Within GGA-PBEsol, AgBiSeTe (R3m) (-1.2% biaxial strain parallel to (11-20)) is found to have a volume of 31.4 Å³/atom.

Mg9TmCo2 (P6/mmm) was studied in GGA-PBE, where its volume equals 20.4 Å³/atom.